Formula & Space group & Case & Theory & Lattice constant a [Å] & Lattice constant c [Å] & Density [g/cm³] & Mean distance to the nearest neighbour [Å] & Shortest distance from C to its first shell of neighbours [Å] & Longest distance from C to its first shell of neighbours [Å] \\
\hline
TiNbC$_{2}$ & P4/mmm, No. 123 & (001)-plane biaxial strain: +1.5% & PBEsol & 3.146 & 4.348 & 6.360 & 2.174 & 2.174 & 2.224 \\